Computed values

crystal; system; theory; remark; result
polar orthorhombic (Pca21) HfO2 with Y on 12.5% of the cation sites and Ta on 12.5% of the cation sites; stress-free, one quasi-random Hf24Y4Ta4O64 cell, single domain, axis 1 the long one and 3 along the polarization as counted from fluorite; DFT-r2SCAN; not checked against measurements; "elastic constant C11 337 GPa; elastic constant C22 392 GPa; elastic constant C33 382 GPa; elastic constant C23 127 GPa; elastic constant C13 97 GPa; elastic constant C12 130 GPa"
polar Pca2₁ phase of ZrO2 with 6.25 cat.% Zn and compensating vacancies on 3.12% of O sites; stress-free, one quasi-random Zr30Zn2O62 cell, single domain, axis 1 the long one and 3 along the polarization as counted from fluorite; DFT (LDA); not checked against measurements; "elastic constant C11 336 GPa; elastic constant C22 374 GPa; elastic constant C33 373 GPa; elastic constant C23 135 GPa; elastic constant C13 114 GPa; elastic constant C12 147 GPa"
Sc-doped wurtzite AlN with Sc on 25% of cation sites; stress-free, one quasi-random Al36Sc12N48 cell, single domain; DFT-r2SCAN; -; "elastic constant C11 332 GPa; elastic constant C12 146 GPa; elastic constant C13 127 GPa; elastic constant C33 251 GPa; elastic constant C44 107 GPa"
wurtzite ZnO with Na on 8.33% of the cation sites and In on 8.33% of the cation sites; stress-free, one quasi-random Zn40Na4In4O48 cell, single domain; DFT-HSE06; not checked against measurements; "elastic constant C11 188 GPa; elastic constant C12 108 GPa; elastic constant C13 93 GPa; elastic constant C33 174 GPa; elastic constant C44 39 GPa"
Sc-doped wurtzite GaN with Sc on 16.7% of cation sites; (0001) film at +2% biaxial strain, one quasi-random Ga40Sc8N48 cell, single domain; r2SCAN+rVV10; not checked against measurements; "elastic constant C11 293 GPa; elastic constant C12 118 GPa; elastic constant C13 107 GPa; elastic constant C33 268 GPa; elastic constant C44 91 GPa"
wurtzite AlN alloyed with Ca and Zr at 8.33% and 8.33% of the cation sites, respectively; (0001) film at +3% biaxial strain, one quasi-random Al40Ca4Zr4N48 cell, single domain; DFT (LDA); not checked against measurements; "elastic constant C11 288 GPa; elastic constant C12 115 GPa; elastic constant C13 117 GPa; elastic constant C33 199 GPa; elastic constant C44 110 GPa"
B-doped wurtzite Al0.75Sc0.25N with B on 8.33% of cation sites; (0001) film at -1% biaxial strain, one quasi-random Al32Sc12B4N48 cell, single domain; DFT (LDA); not checked against measurements; "elastic constant C11 305 GPa; elastic constant C12 150 GPa; elastic constant C13 128 GPa; elastic constant C33 250 GPa; elastic constant C44 91 GPa"
wurtzite GaN with Sc on 25% of the cation sites, with the dopants filling whole columns along c; stress-free, Ga36Sc12N48 cell, single domain; DFT (LDA); not checked against measurements; "elastic constant C11 304 GPa; elastic constant C12 147 GPa; elastic constant C13 123 GPa; elastic constant C33 287 GPa; elastic constant C44 79 GPa"
wurtzite GaN with Ca on 12.5% of the cation sites and Si on 12.5% of the cation sites; stress-free, one quasi-random Ga36Ca6Si6N48 cell, single domain; DFT-HSE06; not checked against measurements; "elastic constant C11 300 GPa; elastic constant C12 125 GPa; elastic constant C13 101 GPa; elastic constant C33 320 GPa; elastic constant C44 84 GPa"
wurtzite-phase GaN; (0001) film at -3% biaxial strain, single domain; DFT-PBEsol; not checked against measurements; "elastic constant C11 393 GPa; elastic constant C12 173 GPa; elastic constant C13 108 GPa; elastic constant C33 448 GPa; elastic constant C44 85 GPa"
polar orthorhombic (Pca21) HfO2 with Mn on 9.38% of the cation sites and compensating vacancies on 4.69% of the O sites; stress-free, one quasi-random Hf29Mn3O61 cell, single domain, axis 1 the long one and 3 along the polarization as counted from fluorite; DFT-PBEsol; "not checked against measurements; the polar phase is strongly distorted"; "elastic constant C11 306 GPa; elastic constant C22 367 GPa; elastic constant C33 382 GPa; elastic constant C23 123 GPa; elastic constant C13 96 GPa; elastic constant C12 117 GPa"
polar orthorhombic (Pca21) Hf0.5Zr0.5O2 with Y on 12.5% of the cation sites and Ta on 12.5% of the cation sites; stress-free, one quasi-random Hf12Zr12Y4Ta4O64 cell, single domain, axis 1 the long one and 3 along the polarization as counted from fluorite; DFT-r2SCAN; not checked against measurements; "elastic constant C11 319 GPa; elastic constant C22 380 GPa; elastic constant C33 370 GPa; elastic constant C23 122 GPa; elastic constant C13 91 GPa; elastic constant C12 123 GPa"
Hf0.5Zr0.5O2:(Y,H) in the polar Pca2₁ phase, 3.12% cation-site Y and 1.56% anion-site H; stress-free, one quasi-random Zr16Hf15YO63H cell, single domain, axis 1 the long one and 3 along the polarization as counted from fluorite; DFT (LDA); not checked against measurements; "elastic constant C11 408 GPa; elastic constant C22 401 GPa; elastic constant C33 384 GPa; elastic constant C23 136 GPa; elastic constant C13 132 GPa; elastic constant C12 167 GPa"
polar orthorhombic (Pca21) ZrO2 with Sr on 3.12% of the cation sites and compensating vacancies on 1.56% of the O sites; (111) film at +1% biaxial strain, one quasi-random Zr31SrO63 cell, single domain, axis 1 the long one and 3 along the polarization as counted from fluorite; DFT-PBEsol; not checked against measurements; "elastic constant C11 319 GPa; elastic constant C22 347 GPa; elastic constant C33 347 GPa; elastic constant C23 115 GPa; elastic constant C13 99 GPa; elastic constant C12 125 GPa"
wurtzite Al0.75Sc0.25N with Ca on 2.08% of the cation sites and Zr on 2.08% of the cation sites; stress-free, one quasi-random Al34Sc12ZrCaN48 cell, single domain; DFT-r2SCAN; not checked against measurements; "elastic constant C11 315 GPa; elastic constant C12 143 GPa; elastic constant C13 126 GPa; elastic constant C33 243 GPa; elastic constant C44 100 GPa"
wurtzite AlN with Zn on 25% of the cation sites and Mo on 8.33% of the cation sites; stress-free, one quasi-random Al32Zn12Mo4N48 cell, single domain; DFT-HSE06; not checked against measurements; "elastic constant C11 306 GPa; elastic constant C12 119 GPa; elastic constant C13 101 GPa; elastic constant C33 302 GPa; elastic constant C44 88 GPa"
Y-doped wurtzite Al0.67Sc0.33N with Y on 16.7% of cation sites; (0001) film at +1% biaxial strain, one quasi-random Al24Sc16Y8N48 cell, single domain; DFT-r2SCAN; not checked against measurements; "elastic constant C11 250 GPa; elastic constant C12 141 GPa; elastic constant C13 124 GPa; elastic constant C33 158 GPa; elastic constant C44 102 GPa"
Hf0.5Zr0.5O2:(Ta,N) in the polar Pca2₁ phase, 6.25% cation-site Ta and 3.12% anion-site N; stress-free, one quasi-random Hf15Zr15Ta2O62N2 cell, single domain, axis 1 the long one and 3 along the polarization as counted from fluorite; r2SCAN+rVV10; not checked against measurements; "elastic constant C11 392 GPa; elastic constant C22 410 GPa; elastic constant C33 402 GPa; elastic constant C23 134 GPa; elastic constant C13 114 GPa; elastic constant C12 150 GPa"
polar Pca2₁ phase of Hf0.5Zr0.5O2 with 6.25 cat.% Ga and compensating vacancies on 1.56% of O sites; (111) film at +1% biaxial strain, one quasi-random Hf15Zr15Ga2O63 cell, single domain, axis 1 the long one and 3 along the polarization as counted from fluorite; DFT-r2SCAN; not checked against measurements; "elastic constant C11 283 GPa; elastic constant C22 372 GPa; elastic constant C33 385 GPa; elastic constant C23 124 GPa; elastic constant C13 81 GPa; elastic constant C12 104 GPa"
wurtzite ZnO with S on 4.17% of the anion sites; stress-free, Zn48O46S2 cell, single domain; DFT-HSE06; not checked against measurements; "elastic constant C11 206 GPa; elastic constant C12 116 GPa; elastic constant C13 101 GPa; elastic constant C33 215 GPa; elastic constant C44 42 GPa"
polar orthorhombic (Pca21) HfO2 with Ce on 6.25% of the cation sites; (001) film at +3% biaxial strain, one quasi-random Hf30Ce2O64 cell, single domain, axis 1 the long one and 3 along the polarization as counted from fluorite; DFT (LDA); not checked against measurements; "elastic constant C11 236 GPa; elastic constant C22 363 GPa; elastic constant C33 336 GPa; elastic constant C23 111 GPa; elastic constant C13 74 GPa; elastic constant C12 68 GPa"
Y-substituted wurtzite AlN (25% of all cation sites) with substitution limited to every second c-plane cation layer; stress-free, Al36Y12N48 cell, single domain; DFT (LDA); not checked against measurements; "elastic constant C11 278 GPa; elastic constant C12 127 GPa; elastic constant C13 121 GPa; elastic constant C33 266 GPa; elastic constant C44 64 GPa"
wurtzite AlN with Zn on 16.7% of the cation sites and Si on 16.7% of the cation sites; (0001) film at -1% biaxial strain, one quasi-random Al32Zn8Si8N48 cell, single domain; DFT-PBEsol; not checked against measurements; "elastic constant C11 377 GPa; elastic constant C12 147 GPa; elastic constant C13 108 GPa; elastic constant C33 388 GPa; elastic constant C44 97 GPa"
polar Pca2₁ phase of ZrO2 with 6.25 cat.% Mn and compensating vacancies on 3.12% of O sites; stress-free, one quasi-random Zr30Mn2O62 cell, single domain, axis 1 the long one and 3 along the polarization as counted from fluorite; DFT-r2SCAN; not checked against measurements; "elastic constant C11 321 GPa; elastic constant C22 355 GPa; elastic constant C33 364 GPa; elastic constant C23 123 GPa; elastic constant C13 100 GPa; elastic constant C12 125 GPa"